Computed values

We ran r2SCAN+rVV10 on rescaled rev-vdW-DF2 geometries on Ge substituting for one Si atom 5.4 Å below the Si-terminated (021) surface of TiSi2 in the C49 structure (axes a < c < b) (remark: the same calculation in rev-vdW-DF2 missed its lab check on pure metals; the real surface would probably be partly covered by its own adatoms) and found that its energy to replace one silicon atom with germanium using the elemental solids as reservoirs is 0.26 eV.

We ran ωB97M-V/C-PCM//B3LYP-D4 on silicon-germanium bond oxidation by an aqueous etchant of H2O2 plus NH3 in the SiH(GeH3)2-GeH3 cluster used to model SiGe (3 further explicit waters, etchant at 1 mol/L, its parts already together, multistep oxidation) (remark: this method missed its lab check; the change with temperature is unreliable; ωB97M-V's barriers for Ge and SiGe are far above those from measured etch rates) and found that its log10 of the pseudo-first-order Eyring rate constant per bond in s⁻¹ at 80 °C and 1 mol/L preassociated etchant is -0.8.

We ran r2SCAN on interstitial Ta in wurtzite GaN (space group P63mc) (charge +3, atom: N with 1 Ta at 1.97 Å and 3 Ga at 1.98 to 1.99 Å, 2.0 Å from the defect) (remark: metastable, as the same atoms form a lower defect) and found that its ground-state q_Bader(N) is -1.59 e and its shift in the QTAIM atomic charge of N from its value in the defect-free crystal is 0.02 e.

When W substituting for Au at the (111) coherent twin boundary in Au (gold) (space group Fm-3m) is calculated with PBEsol on r2SCAN geometries (remark: not checked against measurements; this method finds another magnetic state), the E_seg at the site nearest the fault plane, negative for binding is 0.091 eV and the minimum segregation energy among sites near the fault, negative if attractive is 0.051 eV.

When gaseous InH(NMe3) (name: hydrido(trimethylamine)indium) is calculated with binary-encounter-Bethe (BEB) theory on G0W0 levels//ωB97X-D3(BJ) (remark: not checked against measurements), the electron energy E_max at peak ionization cross section is 70 eV.

When the (W(In) + Ga(In)) complex in bixbyite indium oxide (space group Ia-3) (charge +3, on the In site with 6 O at 2.13 to 2.23 Å, atom: Ga with 5 O at 1.89 to 2.07 Å, part of the defect) is calculated with PBEsol ΔSCF on r2SCAN geometries (remark: such values missed their lab check, which had only other elements), the Ga 2p core-level binding energy shift relative to substitutional Ga on the In site in charge state 0 is 1.09 eV.

We ran r2SCAN ΔSCF on r2SCAN+rVV10 geometries on a surface W atom (bonded to 10 W, and to C of the adsorbate; level with the adsorbate-free surface's top heavy atom) beside intact adsorbed C2H4 on clean W(110) (coverage 0.88 per nm²) (remark: its lab check passed, but had no case like this) and found that its W 4f7/2 core-level binding energy (CLBE, Fermi-level reference, aligned to one measured peak) is 31.28 eV, its W 4f7/2 binding energy shift relative to the substrate peak is -0.12 eV, its initial-state part of BE(W 4f7/2) − BE(substrate W 4f7/2) is 0.02 eV and its W 4f7/2 XPS shift due to final-state effects, measured from the substrate's own peak is -0.14 eV.

When interstitial H at the coincidence interface of NiAl(110) with N-terminated wurtzite AlN(000-1) (one solute atom per 0.93 nm², matched at 8:11 surface cells, rotated by 12.4°, AlN strained by 3.7% and -2.7%) is calculated with r2SCAN (remark: not checked against measurements; an idealized interface, with no sites tried inside the AlN; the conductor would break within itself first; includes a transfer of charge that parted faces wouldn't have), the E_FS^seg, bulk NiAl interstitial site to AlN fracture surface (negative if bound) is -3.22 eV.

When an O atom (bonded to 1 In and 2 Ga at 1.91 to 2.12 Å) in amorphous In-Ga-Zn-O (In:Ga:Zn = 1:4:1) (defect-free, quenched sample 8) is calculated with HSE06 on r2SCAN geometries (remark: such values missed their lab check; a learned potential made the glass), the oxygen-17 quadrupolar coupling C_Q is 3.76 MHz.

When a Zn atom (bonded to 4 O at 1.84 to 2.24 Å) in amorphous Ga-Zn oxide (Ga:Zn = 1:2) (defect-free, quenched sample 7) is calculated with r2SCAN (remark: such values missed their lab check; a learned potential made the glass), the ⁶⁷Zn NMR quadrupolar coupling parameter C_Q is 42.8 MHz and the electric field gradient asymmetry parameter is 0.52.

We ran harmonic transition-state theory on rev-vdW-DF2 on SiH2I2* → SiH2I* + I* on Si-terminated RhSi(011) (MnP type, b < a < c) with 8.8 Cl nm⁻² preadsorbed (1.58 nm² cell) (remark: this method missed its lab check on clean surfaces' barriers; a lower path may have been missed) and found that its log10 k_fwd (s⁻¹) at 200 °C is 3.0, its log10 k_fwd (s⁻¹) at 300 °C is 4.8, its log10 k_fwd (s⁻¹) at 400 °C is 6.0 and its log10(k_rev/s⁻¹) at 300 °C, per site at unit coverages is -3.0.

When the reaction HI* + O* → OH* + I* on Al/Cu-terminated θ-CuAl2(101) is calculated with harmonic transition-state theory on r2SCAN+rVV10//rev-vdW-DF2 (remark: the same calculation in rev-vdW-DF2 missed its lab check on barriers), the log10 of the forward reaction rate per site in s⁻¹ at unit coverages and 200 °C is 11.1, the log10 of the forward reaction rate per site in s⁻¹ at unit coverages and 300 °C is 11.2, the log10 of the forward reaction rate per site in s⁻¹ at unit coverages and 400 °C is 11.3 and the log10(k_rev/s⁻¹) at 300 °C, per site at unit coverages is 1.3.